Computed values

We ran CHGNet 0.3.0+D3(BJ) (machine-learned potential) on GePBr (P6<sub>3</sub>mc) (remark: doubtful: it relaxed to a cell whose proportions differ from the given one's by over 8%; without LO-TO splitting) and found that its top zone-centre optical mode is 275 cm-1.

We ran r²SCAN+D3(BJ) on VWS4 (No. 160) and found that its net magnetic moment μ is 0.16 μ_B/atom.